| compound | space group | case | theory | remark | result |
|---|---|---|---|---|---|
| RhCo₅ | P6̄2m, #189 | - | r²SCAN+rVV10 | - | magnetic moment 1.64 μB per atom |
| Au3PTe2S2 | Pc | - | MS-B86bl | - | mh* (harmonic average over directions) 0.756 m₀ |
| CSe₂ | P4₂/mnm, #136 | started as P41212 | r²SCAN+rVV10 | - | energy relative to the P42/mnm phase -8.21 meV per atom |
| CoFeAs | F-43m | - | r2SCAN | doubtful | electronic DOS in a window of about ±0.2 eV centered on the Fermi energy 1.112 states/eV per atom; mean carrier speed at the Fermi energy 2.269 10⁵ m/s; electron spin polarization in an energy window around EF -49.52 %; maximum site-projected spin moment 2.248 μ_B |
| YSc₃Pd₈Cu₄ | Immm, #71 | -0.75% uniaxial strain along [001] | PBEsol | - | mean atomic volume 15.2 Å³/atom |
| Ni₇Au₂ | P6̄2m, #189 | - | LDA | - | magnetic moment 0.45 μB per atom |
| MgYRh2Ge2 | P-3m1 | - | r2SCAN | - | formation enthalpy -0.84 eV atom⁻¹ |
| PdNiAu₆ | I4/mmm, #139 | +2% biaxial strain in the (001) plane, other dimensions held | r2SCAN | - | average nearest-neighbor distance ⟨dNN⟩ 2.811 Å; minimum first-shell distance around Au 2.766 Å; maximum first-shell bond length around gold 2.962 Å |